Computed values

Formula	Space group	Case	Method	Remark	Result
cadmium tetraphosphide	P2<sub>1</sub>/c, #14	+2.25% [001] uniaxial strain	r2SCAN meta-GGA	doubtful: it includes the strain energy of another functional's geometry	E(ε) − E(0) 1.286 meV/atom
lithium niobate	P2<sub>1</sub>/c, #14	-1.5% [100] uniaxial strain	DFT (PBEsol)	-	E(ε) − E(0) 0.472 meV/atom; uniaxial stress (tension positive) -0.867 GPa
β-germanium nitride	-	biaxially strained by +0.75% in the (0001) plane	DFT (PBEsol)	-	E(ε) − E(0) 1.783 meV/atom; half-trace of the in-plane stress tensor (compression negative) 3.014 GPa
Y<sub>2</sub>Sc<sub>3</sub>N<sub>5</sub>	C2/m, #12	biaxially strained by +1.5% in the (001) plane	DFT (PBEsol)	-	E(ε) − E(0) 6.964 meV/atom; half-trace of the in-plane stress tensor (compression negative) 5.982 GPa
ordered Sn<sub>0.25</sub>Si<sub>0.25</sub>Ge<sub>0.5</sub>	P3m1, #156	+1.6% biaxial strain in (0001), no Poisson relaxation	GFN1-xTB (tight binding)	-	E(ε) − E(0) 5.588 meV/atom; half-trace of the in-plane stress tensor (compression negative) 2.100 GPa
WTiSe<sub>2</sub>Te<sub>2</sub>	P-6m2, #187	+1.5% biaxial strain in (0001), no Poisson relaxation	rev-vdW-DF2	-	E(ε) − E(0) 4.955 meV/atom; half-trace of the in-plane stress tensor (compression negative) 2.273 GPa
CaMg<sub>2</sub>Bi<sub>2</sub>	P-3m1, #164	-1.5% [11-20] uniaxial strain	DFT (PBEsol)	-	E(ε) − E(0) 1.341 meV/atom; uniaxial stress (tension positive) -0.912 GPa
wurtzite SiGe	P63mc	+3% biaxial strain in the (0001) plane	DFT-LDA	-	E(ε) − E(0) 22.82 meV/atom; half-trace of the in-plane stress tensor (compression negative) 5.459 GPa
ordered Mg<sub>0.5</sub>Zn<sub>0.5</sub>O	P3m1, #156	+1% [0001] uniaxial strain	rigid-ion Morse (force field)	-	E(ε) − E(0) 0.277 meV/atom; uniaxial stress (tension positive) 0.777 GPa
CoNiSi<sub>4</sub>	R-3m, #166	-0.5% [1-100] uniaxial strain	GFN1-xTB (tight binding)	-	E(ε) − E(0) 0.103 meV/atom; uniaxial stress (tension positive) -0.495 GPa
MgCaO<sub>2</sub>	R-3m, #166	+2% biaxial strain in (11-20), no Poisson relaxation	CHGNet 0.3.0 (machine-learned potential)	-	E(ε) − E(0) 7.506 meV/atom; half-trace of the in-plane stress tensor (compression negative) 4.716 GPa
ordered W<sub>0.5</sub>Mo<sub>0.5</sub>	Cmmm, #65	-0.8% [001] uniaxial strain	EAM (force field)	-	E(ε) − E(0) 1.159 meV/atom; uniaxial stress (tension positive) -2.925 GPa